RPBE//rev-vdW-DF2 run on surface reaction HCOOH_ads → CHOH_ads + O_ads on Mo(321) with 5.4 × 10¹⁴ cm⁻² of preadsorbed I, 1.11 nm² cell (remark: not checked against measurements; the layer rearranges into a higher form than its reference, and a lower one may exist) finished: reaction energy with each species adsorbed separately = -0.82 eV
HISS run on normal Ge-Ge bond in the near-interface region of GeO2 on (001)-oriented Ge (model 2), 0.0 Å into the Ge from interface 1, at a site bonded to 3 Ge + 1 O, Fermi level at the VBM of Ge (remark: one site in one model; not checked against measurements) finished: E_f(0) vs. as-built neutral site = 0.00 eV
optB88-vdW//rev-vdW-DF2 run on CH3CCHC(CH2)O adsorbed on Al/Cu-terminated θ-CuAl2(101) (remark: the same calculation in rev-vdW-DF2 missed its lab check) finished: formation energy (gas-phase references: CH4, H2O, H2) = 4.31 eV
hybrid DFT (HSE06) run on rhombohedral BaTiO3, point defect Sn_Ba, with the pure elements as reservoirs (remark: not checked against measurements) finished: formation energy with the Fermi level at midgap = 4.81 eV, favored charge state for the Fermi level at the gap center = 0.00 e, energy of formation for net charge +2 with the electron chemical potential at the VBM = 1.12 eV, energy of formation for net charge 0 with the electron chemical potential at the VBM = 4.81 eV
ωB97M-V with measured sublimation enthalpies run on reaction Pt(acac)2(g) + 3/4 Zn(C2H5)2(g) → Pt(s) + 3/4 Zn(g) + 7/4 Hacac(g) + 15/8 C2H4(g) + 1/2 CO(g), Hacac: acetylacetone (enol), acac: acetylacetonate (remark: this method missed its lab check) finished: ΔH_r at 298 K = 0.15 eV
r2SCAN+rVV10 run on ferroelectric Pca2_1 Hf0.5Zr0.5O2(001) film sandwiched between O-terminated IrO2(100) electrodes under short-circuit conditions, 8 cation planes thick, ordered alloy, rutile IrO2 strained to fit the film, abrupt single-domain model, polarization counted from cubic fluorite, with 1 O added for each outermost cation at its top interface, polarized away from the top interface, at the interface that the polarization points toward (remark: not checked against measurements; the film became distorted at an interface; the film reconstructed here) finished: areal number density of film Zr to electrode O contacts = 6.3 per nm², shortest Zr(film)–O(electrode) distance = 2.07 Å, average contact length d_avg from zirconium in the film to oxygen in the electrode = 2.27 Å, areal number density of film Hf to electrode Ir contacts = 6.3 per nm², shortest Hf(film)–Ir(electrode) distance = 2.68 Å, average contact length d_avg from hafnium in the film to iridium in the electrode = 3.24 Å
r2SCAN on r2SCAN+rVV10 geometries run on densified a-SiO2, reaction Si-O + H2 → Si-H + H-O of one molecule with one Si-O bond, at one 1.65 Å bond picked for a low product, with the attacked Si bonded to 4 O, and the leaving O to 2 Si at an angle of 124° to the bond (remark: barely checked against measurements; the glass is a bond-switching model; probably about 0.2 eV too low, to judge by coupled cluster on molecules) finished: E(TS) − E(free molecule) − E(empty glass) = 2.26 eV, activation energy E_a from the lowest-energy pre-reaction state at the bond = 1.97 eV
LAK on r2SCAN geometries run on non-crystalline Ga2O3, O atom (neighbours Ga at 1.84 Å (which has 4 O), Ga at 1.86 Å (4 O), Ga at 1.89 Å (4 O); 3.93 Å from the defect) at an O vacancy holding one H (charge 0; as H on metal; the missing O was bonded to 3 Ga; nearest metals Ga at 1.5 Å, Ga at 2.0 Å, Ga at 3.0 Å, Ga at 3.2 Å and Ga at 3.3 Å) (remark: not checked against measurements; a learned potential made the glass; this form is never the stable one in HSE06) finished: isotropic component of the ¹⁷O hyperfine tensor = -84.0 MHz, ¹⁷O hyperfine tensor eigenvalue closest to zero = -70.0 MHz, ¹⁷O hyperfine principal value (intermediate in magnitude) = -70.0 MHz, largest-magnitude ¹⁷O A-tensor principal component = -112 MHz
DFT (LDA) run on barium and molybdenum co-doped HfO2, antipolar orthorhombic phase (Pbca), at 3.12% and 3.12% of cation sites, respectively, stress-free, one quasi-random Hf30BaMoO64 cell (remark: not checked against measurements) finished: energy relative to the polar orthorhombic Pca2_1 phase = -23.4 meV per formula unit
LAK on r2SCAN geometries run on amorphous In-Zn mixed oxide with a molar In-to-Zn ratio of 5:1, O atom (bonded to 2 In and 2 Zn; 3.10 Å from the defect) at an O vacancy holding two H (charge 0; as two H on metals; the missing O was bonded to 2 In and 1 Zn; nearest metals Zn at 2.0 Å, In at 2.2 Å, In at 2.5 Å, Zn at 2.7 Å and In at 3.5 Å) (remark: such values missed their lab check; a learned potential made the glass; includes a lasting rearrangement of the glass) finished: nuclear quadrupole coupling constant C_Q of ¹⁷O = -3.50 MHz
r2SCAN+rVV10 on rev-vdW-DF2 geometries run on bare CoSi2(111), ending in a Si-Co-Si trilayer, ordered monolayer of the phosphonic acid C4H11O3P (R-PO(OH)2 → RPO3H* + ½ H2, R = butyl), 4.1 molecules per nm², 2 per cell (remark: this kind of calculation missed its lab check; such changes were mostly too negative; a packing that reacted further is lower, so the layer may not last) finished: WF shift vs. uncoated substrate = -2.04 eV
harmonic transition-state theory on optB88-vdW//rev-vdW-DF2 run on bond scission of adsorbed CHCHCCHCCH that gives CHCCHCCHC* and H* on rhodium (100) (remark: the same calculation in rev-vdW-DF2 missed its lab check on barriers) finished: log10 of the forward rate constant in s⁻¹ at 200 °C = 6.2, log10 of the forward rate constant in s⁻¹ at 300 °C = 7.5, log10 of the forward rate constant in s⁻¹ at 400 °C = 8.3, log10 of the backward rate constant in site⁻¹ s⁻¹ at 300 °C and unit coverages = 7.2
DFT (r2SCAN) run on HfB2 (space group No. 191), aluminum impurity atoms dissolved, rich limits set by the pure elements or spontaneous vacancies, ignoring other compounds (remark: not checked against measurements; may not be converged with the cell's size; this route is in doubt) finished: Hf-rich equilibrium activation enthalpy of interstitial diffusion, with its most stable site as the zero of energy = 11.35 eV, B-rich equilibrium activation enthalpy of interstitial diffusion, with its most stable site as the zero of energy = 13.21 eV
HSE06-D3(BJ)//r2SCAN+rVV10 with a ωB97M-V cluster correction run on β-Si3N4(0001) with respective NH2 and NH surface densities of 6.0 and 6.0 nm⁻², reaction N-GaMe2* + NH3 + NH3 → N-GaMe(NH2)* + CH4 + NH3 (co-reactant's ligand exchange; following N-H* + GaMe3 → N-GaMe2* + CH4; the grafted Ga is bonded to one N and one NH2 of the surface), 1.50 nm² cell (remark: not checked against measurements; other bonds change too) finished: reaction energy after byproduct desorption, relative to the separated reactants = -0.46 eV, joint desorption energy of the two gaseous products = 0.32 eV
LAK on r2SCAN geometries run on amorphous In-Zn mixed oxide with a molar In-to-Zn ratio of 2:1, O atom (bonded to 2 In and 3 Zn; 3.08 Å from the defect) at an O vacancy with one H 4.4 Å away (charge -1; as H on metal; the missing O was bonded to 2 In and 2 Zn; the metals nearest to the vacant site are In at 1.8 Å, In at 2.0 Å, Zn at 2.2 Å, Zn at 3.2 Å and In at 3.5 Å) (remark: such values missed their lab check; a learned potential made the glass; the structure isn't a minimum in HSE06; it may ionize in a larger cell; metals trap two of the electrons, and in HSE06 such forms are almost never as stable as charge +1; the sign means little, as η is near 1) finished: nuclear quadrupole coupling constant C_Q of ¹⁷O = 1.75 MHz
r2SCAN + T-matrix and Boltzmann transport run on zinc-blende GaP (space group F-43m), interstitial C, charge +1, 1 unpaired electron, no free-carrier scattering, 1e20 defects/cm³ (remark: this method missed its lab check on dopants that give free carriers; the defect's scattering is probably a little low; leaves out scattering by the defect's spin or reorientation) finished: κ_lat at 300 K with defect-induced IFC changes alone (defect mass set to zero) = 36.3 W m⁻¹ K⁻¹